DFT results

- NiAl in Pmmn: r²SCAN absorptive part of the interband relative permittivity at 3 eV 11, absorptive part of the interband relative permittivity at 5 eV 11
- ZnInGa in F-43m: r²SCAN absorptive part of the interband relative permittivity at 0.5 eV 22, absorptive part of the interband relative permittivity at 0.75 eV 14, absorptive part of the interband relative permittivity at 1 eV 15, absorptive part of the interband relative permittivity at 1.25 eV 54, absorptive part of the interband relative permittivity at 1.5 eV 88, absorptive part of the interband relative permittivity at 2 eV 19
- hexagonal Mo3RbS3 in P63/m: r²SCAN absorptive part of the interband relative permittivity at 3 eV 14, absorptive part of the interband relative permittivity at 5 eV 7.6
- orthorhombic RhYSi3 in Cmmm: r²SCAN absorptive part of the interband relative permittivity at 3 eV 13, absorptive part of the interband relative permittivity at 5 eV 10
- tetragonal NiSc2Si2 in P4/mbm: r²SCAN absorptive part of the interband relative permittivity at 0.5 eV 43, absorptive part of the interband relative permittivity at 0.75 eV 27, absorptive part of the interband relative permittivity at 1 eV 17, absorptive part of the interband relative permittivity at 1.25 eV 20, absorptive part of the interband relative permittivity at 1.5 eV 18, absorptive part of the interband relative permittivity at 2 eV 23
- orthorhombic Ir2RhMg8 in Immm: r²SCAN absorptive part of the interband relative permittivity at 0.5 eV 64, absorptive part of the interband relative permittivity at 0.75 eV 41, absorptive part of the interband relative permittivity at 1 eV 30, absorptive part of the interband relative permittivity at 1.25 eV 25, absorptive part of the interband relative permittivity at 1.5 eV 22, absorptive part of the interband relative permittivity at 2 eV 19
- Y5Rh2Ir in Pbam: r²SCAN absorptive part of the interband relative permittivity at 0.5 eV 59, absorptive part of the interband relative permittivity at 0.75 eV 46, absorptive part of the interband relative permittivity at 1 eV 36, absorptive part of the interband relative permittivity at 1.25 eV 32, absorptive part of the interband relative permittivity at 1.5 eV 23, absorptive part of the interband relative permittivity at 2 eV 15
- tetragonal ZnNiHf2 in P4/mmm: r²SCAN absorptive part of the interband relative permittivity at 0.5 eV 61, absorptive part of the interband relative permittivity at 0.75 eV 45, absorptive part of the interband relative permittivity at 1 eV 33, absorptive part of the interband relative permittivity at 1.25 eV 29, absorptive part of the interband relative permittivity at 1.5 eV 22, absorptive part of the interband relative permittivity at 2 eV 17
- cubic Laves phase Ni2Pu in Fd-3m: r²SCAN absorptive part of the interband relative permittivity at 0.5 eV 95, absorptive part of the interband relative permittivity at 0.75 eV 71, absorptive part of the interband relative permittivity at 1 eV 59, absorptive part of the interband relative permittivity at 1.25 eV 55, absorptive part of the interband relative permittivity at 1.5 eV 44, absorptive part of the interband relative permittivity at 2 eV 26
- monoclinic Sn2Ru2La2N in C2/m: r²SCAN absorptive part of the interband relative permittivity at 3 eV 13, absorptive part of the interband relative permittivity at 5 eV 8.2
- NaCl-type neodymium antimonide: r²SCAN+rVV10 absorptive part of the interband relative permittivity at 3 eV 11, absorptive part of the interband relative permittivity at 5 eV 9.5
- tetragonal Ga8CoTb2 in P4/mmm: r²SCAN absorptive part of the interband relative permittivity at 0.5 eV 40, absorptive part of the interband relative permittivity at 0.75 eV 33, absorptive part of the interband relative permittivity at 1 eV 41, absorptive part of the interband relative permittivity at 1.25 eV 37, absorptive part of the interband relative permittivity at 1.5 eV 34, absorptive part of the interband relative permittivity at 2 eV 31
- rhombohedral Sn2NiSr in R-3m: r²SCAN absorptive part of the interband relative permittivity at 0.5 eV 13, absorptive part of the interband relative permittivity at 0.75 eV 21, absorptive part of the interband relative permittivity at 1 eV 13, absorptive part of the interband relative permittivity at 1.25 eV 13, absorptive part of the interband relative permittivity at 1.5 eV 13, absorptive part of the interband relative permittivity at 2 eV 10
- tetragonal Pd4LaSr3 in P4/mmm: r²SCAN absorptive part of the interband relative permittivity at 3 eV 7.0, absorptive part of the interband relative permittivity at 5 eV 5.4
- tetragonal PtIrRh6 in P4/mmm: r²SCAN absorptive part of the interband relative permittivity at 0.5 eV 186, absorptive part of the interband relative permittivity at 0.75 eV 85, absorptive part of the interband relative permittivity at 1 eV 61, absorptive part of the interband relative permittivity at 1.25 eV 51, absorptive part of the interband relative permittivity at 1.5 eV 45, absorptive part of the interband relative permittivity at 2 eV 30
- orthorhombic In5Ca6Ge in Cmmm: r²SCAN absorptive part of the interband relative permittivity at 3 eV 9.2, absorptive part of the interband relative permittivity at 5 eV 4.8
- cubic CuSe (copper(II) selenide) in F-43m: r²SCAN absorptive part of the interband relative permittivity at 3 eV 1.6, absorptive part of the interband relative permittivity at 5 eV 1.6
- tetragonal Ir2RhTi in P4/mmm: r²SCAN absorptive part of the interband relative permittivity at 3 eV 38, absorptive part of the interband relative permittivity at 5 eV 7.6
- tetragonal SnInCa2 in P4/mmm: r²SCAN absorptive part of the interband relative permittivity at 0.5 eV 82, absorptive part of the interband relative permittivity at 0.75 eV 37, absorptive part of the interband relative permittivity at 1 eV 30, absorptive part of the interband relative permittivity at 1.25 eV 24, absorptive part of the interband relative permittivity at 1.5 eV 24, absorptive part of the interband relative permittivity at 2 eV 11
- Ba2Pd in Pnma: r²SCAN absorptive part of the interband relative permittivity at 0.5 eV 49, absorptive part of the interband relative permittivity at 0.75 eV 36, absorptive part of the interband relative permittivity at 1 eV 25, absorptive part of the interband relative permittivity at 1.25 eV 18, absorptive part of the interband relative permittivity at 1.5 eV 12, absorptive part of the interband relative permittivity at 2 eV 7.9
- tetragonal CuRh4La2Sb3 in P-4m2: r²SCAN absorptive part of the interband relative permittivity at 0.5 eV 41, absorptive part of the interband relative permittivity at 0.75 eV 44, absorptive part of the interband relative permittivity at 1 eV 35, absorptive part of the interband relative permittivity at 1.25 eV 24, absorptive part of the interband relative permittivity at 1.5 eV 20, absorptive part of the interband relative permittivity at 2 eV 15
- LuCu4Al in Cmmm: r²SCAN absorptive part of the interband relative permittivity at 3 eV 7.4, absorptive part of the interband relative permittivity at 5 eV 7.1
- orthorhombic AlCu4Ca in Cmmm: r²SCAN absorptive part of the interband relative permittivity at 0.5 eV 66, absorptive part of the interband relative permittivity at 0.75 eV 32, absorptive part of the interband relative permittivity at 1 eV 16, absorptive part of the interband relative permittivity at 1.25 eV 15, absorptive part of the interband relative permittivity at 1.5 eV 12, absorptive part of the interband relative permittivity at 2 eV 6.0
- BaSrPdAl in R3m: r²SCAN+rVV10 absorptive part of the interband relative permittivity at 3 eV 3.2, absorptive part of the interband relative permittivity at 5 eV 2.5
- rhombohedral Sn2Rh3Mg2 in R-3m: r²SCAN absorptive part of the interband relative permittivity at 3 eV 7.7, absorptive part of the interband relative permittivity at 5 eV 7.3
- monoclinic Pd2La3Ge7 in P2/m: r²SCAN absorptive part of the interband relative permittivity at 0.5 eV 69, absorptive part of the interband relative permittivity at 0.75 eV 44, absorptive part of the interband relative permittivity at 1 eV 39, absorptive part of the interband relative permittivity at 1.25 eV 34, absorptive part of the interband relative permittivity at 1.5 eV 31, absorptive part of the interband relative permittivity at 2 eV 23
- Sc8As4S3 in C2/m: r²SCAN absorptive part of the interband relative permittivity at 3 eV 7.9, absorptive part of the interband relative permittivity at 5 eV 7.7
- tetragonal GaY2CaN in P4/mmm: r²SCAN absorptive part of the interband relative permittivity at 0.5 eV 23, absorptive part of the interband relative permittivity at 0.75 eV 15, absorptive part of the interband relative permittivity at 1 eV 13, absorptive part of the interband relative permittivity at 1.25 eV 12, absorptive part of the interband relative permittivity at 1.5 eV 13, absorptive part of the interband relative permittivity at 2 eV 14
- triclinic Ga2InMg8 in P-1: r²SCAN absorptive part of the interband relative permittivity at 3 eV 5.0, absorptive part of the interband relative permittivity at 5 eV 0.99
- YNi2RhGa4 in R-3m: r²SCAN absorptive part of the interband relative permittivity at 3 eV 11, absorptive part of the interband relative permittivity at 5 eV 9.0
- WNiRh2 in I4/mmm: r²SCAN absorptive part of the interband relative permittivity at 0.5 eV 83, absorptive part of the interband relative permittivity at 0.75 eV 51, absorptive part of the interband relative permittivity at 1 eV 42, absorptive part of the interband relative permittivity at 1.25 eV 35, absorptive part of the interband relative permittivity at 1.5 eV 31, absorptive part of the interband relative permittivity at 2 eV 34
- Nb2FeSi3 in P63/mmc: r²SCAN absorptive part of the interband relative permittivity at 0.5 eV 70, absorptive part of the interband relative permittivity at 0.75 eV 45, absorptive part of the interband relative permittivity at 1 eV 27, absorptive part of the interband relative permittivity at 1.25 eV 21, absorptive part of the interband relative permittivity at 1.5 eV 23, absorptive part of the interband relative permittivity at 2 eV 28